Compound & Space group & Functional & Result & measured \\
\hline
paraelectric strontium bismuth tantalum oxide & I4/mmm & DD-r2SCANH with spin-orbit coupling & calculated band gap 3.7 eV & SrBi2Ta2O9 (Cmc21): band gap 3.94 eV (photoconductivity) \\
HfNbP & P-62m & HSE06, intrinsic part, bands filled at 300 K & σ$_{SH}$ (HSE06) -958 ħ/e S/cm; HSE06 spin Hall conductivity with spin polarization parallel to the spin current 338 ħ/e S/cm & - \\